Calculated properties

PET-OMat-S (machine-learned potential) predicts that TiNbRu2 (P4/mmm, no. 123) (+1.2% shear, axes [110] and [001]) has a strain-induced change in total energy of 0.566 meV per atom and a shear stress component of 0.995 GPa. DFT (PBE) predicts that YIn2GaO6 (R3, no. 146) (-1% strain applied along the [1-100] axis) has a strain-induced change in total energy of 0.658 meV per atom and a uniaxial stress σ (positive in tension) of -1.678 GPa.